Simulation summary

monoclinic hafnium(IV) oxide (P2_1/c), Ti substitutional on Hf neighboring a Sn substitutional on Hf, charge -1, spin 1/2, about C1 symmetry, nucleus: O with 3 Hf at 2.11 to 2.22 Å and 1 Ti at 2.19 Å, 2.19 Å from the atom with the most spin / DFT-HSE06 / smallest-magnitude principal value of the ¹⁷O hyperfine tensor -2.05 MHz / intermediate-magnitude principal value of the ¹⁷O hyperfine tensor 2.72 MHz / ¹⁷O principal hyperfine coupling constant (largest in magnitude) 3.55 MHz / core-polarization contribution to the ¹⁷O isotropic hyperfine coupling constant 0.16 MHz